Simulation summary

[r2SCAN] Al2Ca2S5 [Ima2]: V/N = 21.1 Å³ per atom